r2SCAN+rVV10 with independent particles and HSE06's gap run on Cu2MgSiSeS3 (Cm, No. 8) finished: difference in optical absorption threshold between polarizations = 0.30 eV, independent-particle electronic dielectric constant = 6.01, maximum theoretical power conversion efficiency (PCE) of a solar absorber layer 500 nm thick = 6.2 %, abs. coeff. (589 nm) = 0.00 per μm
r²SCAN run on Mo2Si (Fddd, No. 70) finished: frequency increase Δω of the highest Raman mode on a linear contraction of 1% = 25.6 cm^-1
Kwant, on bands from HSE06 with spin-orbit coupling run on dolomite-type SrSn(BO3)2 (remark: or less, for an indirect gap, without phonons) finished: J_tunnel at 0.3 V reverse bias = -6 log₁₀ of A/cm²
HSE06 run on Ca3MgSe4 (Pm-3m, No. 221) finished: computed E_gap = 2.0 eV
r²SCAN run on Ir3Au (R-3m, No. 166) finished: charge-current spin polarization Pj (majority spin positive) = 0.00 %, smallest principal plasma frequency = 6.08 eV, max. eigenvalue of the ωp tensor = 8.01 eV, resistivity–mean free path product = 5.8 10⁻¹⁶ Ω m², resistivity–mean free path product along the most favorable axis = 4.9 10⁻¹⁶ Ω m², worst-axis ρλ product = 9.3 10⁻¹⁶ Ω m²
r2SCAN+rVV10 run on Sr2Au3As (Imm2, No. 44) finished: atomic volume = 25 Å3/atom
r2SCAN+rVV10, with HSE06's ε∞ run on Zn3MnSe4 (P-43m, No. 215) finished: frequency of the highest optical mode at the Γ point (LO–TO splitting included) = 257 cm^-1
r²SCAN run on MgCu2-type BaPt2, (331)-oriented surface finished: vacuum work function = 2.8 eV
r²SCAN run on Sr2Ta5O9 (P4/mmm, No. 123) finished: computed E_gap = 0.0 eV
r2SCAN+rVV10 run on CaH2P2O7 (C2/c, No. 15) finished: shear modulus = 28 GPa, Young modulus = 72 GPa
r2SCAN+U run on Ca2Cu3O5 (Cmmm, No. 65) finished: shear modulus = 51 GPa, Young modulus = 135 GPa
Ziman's formula (on r2SCAN's electron-phonon coupling, with PBEsol's spin-orbit correction) run on Zr3PbO (Cmcm, No. 63) finished: d ln ρe-ph/dT at T = 300 K (r2SCAN, SOC-corrected where applicable) = 0.362 % per K
r²SCAN run on Fe5B2 (C2/c, No. 15), (111)-oriented surface finished: specific surface energy = 2.6 J m⁻²
r²SCAN run on Sr3Pt4Cd7 (Immm), (013) surface finished: vacuum work function = 2.8 eV
r²SCAN run on Tl2TiO3 (Pnma) finished: shear modulus = 15 GPa, Young modulus = 37 GPa
r2SCAN+U with the gap of HSE06, with independent particles run on orthorhombic DyFeO3 finished: film k at 248 nm = 0.92, index of refraction of the film at 248 nm = 2.95
r²SCAN run on half-Heusler MgAuSn finished: calculated density = 8.46 g/cc, decomposition energy (negative if stable) = -66 meV atom⁻¹, cohesive energy per atom = 3.27 eV atom⁻¹, DOS at EF = 0.33 per eV per atom
r²SCAN run on ScCuCd2 (I4/mmm, No. 139) finished: ΔEf = -0.2 eV atom⁻¹
r²SCAN run on Al7BN8 (Cm, No. 8), (001)-oriented surface finished: specific surface energy = 2.0 J m⁻²
derived from AMSET without the carriers' screening of phonons (r2SCAN's bands fitted to HSE06's, with spin-orbit coupling), and from the phonons' Boltzmann equation (r2SCAN+rVV10) run on ZnIn2SnP4 (I-42m) finished: peak p-type ZT at 300 K with the calculated lattice thermal conductivity = 0.0159
r²SCAN run on W6Fe7 (R-3m) finished: ⟨σ_abs⟩/V over the 700–1350 nm band for a small sphere in H₂O = 3.4 μm² per μm³, ⟨σ_abs⟩/V over the 400–700 nm band for a small sphere in H₂O = 10.6 μm² per μm³
r2SCAN+U run on SrSmCoO4 (I4mm, No. 107) finished: calculated density = 7.04 g/cc, decomposition energy (negative if stable) = 0 meV atom⁻¹
r²SCAN run on Sc2Ir3Al (Cmmm, No. 65), (111)-oriented surface finished: specific surface energy = 2.3 J m⁻²
r²SCAN run on kesterite Cu2ZnSnSe4 (I-4) finished: Λ50 at 300 K (phonon BTE, r2SCAN) = 225.7 nm, Γ_4ph/Γ_total of heat-carrying phonons at 300 K (r2SCAN, BTE) = 16.4 %
r²SCAN run on VSCl (I-4m2, No. 119) finished: magnetization M = 0.7 Bohr magnetons per atom
DD-r2SCANH with spin-orbit coupling run on AlSiSe3 (P-31m, No. 162) finished: computed E_gap = 3.0 eV
r²SCAN run on ScGaO3 (P63cm, No. 185) finished: total (electronic + ionic) dielectric constant = 15
r²SCAN run on Pd13Se2 (P-1, No. 2) finished: width of the hyperbolic energy window = 0.00 eV, C*ab = 4, L* value = 83, a* = 0.00, CIELAB yellow-blue coordinate b* = 4, minimum ħω_p over polarizations = 2.51 eV
r²SCAN run on Sc2SiO5 (C2/c, No. 15), temperature: 300 finished: r2SCAN Boltzmann-transport lattice thermal conductivity κl along the best-conducting direction at 300 K = 12.83 W/m·K, average lattice thermal conductivity κL at 300 K without isotope scattering (Boltzmann transport equation, r2SCAN) = 11.65 W/m·K, Γ_4ph/Γ_total of heat-carrying phonons at 300 K (r2SCAN, BTE) = 2.9 %, Λ50 at 300 K (phonon BTE, r2SCAN) = 84.0 nm, a-axis lattice thermal conductivity at 300 K (r2SCAN, phonon BTE) = 11.32 W/m·K, lattice thermal conductivity along the b axis at 300 K (BTE, r2SCAN) = 11.24 W/m·K [observed: Sc2SiO5 (monoclinic C2/c): thermal conductivity 7.5 W/(m K) (single crystal, 303 K, undoped)]
r2SCAN+rVV10 run on Sr2GeSe2S2 (Ama2, No. 40) finished: atomic volume = 27 Å3/atom
r²SCAN run on Ba3Lu2In2O9 (R32, No. 155) finished: largest squared coupling factor of the thickness-shear mode = 0.9 %
HSE06+D3 run on AgInTe2 chalcopyrite finished: computed direct band gap = 1.12 eV, computed Eg^SOC = 0.88 eV, calculated density = 6.14 g/cc, decomposition energy (negative if stable) = -11 meV atom⁻¹ [observed: smallest direct gap 1.12 eV (300 K, absorption), band gap 0.96 eV (chalcopyrite), density 6.12 g/cm³ (chalcopyrite, X-ray)]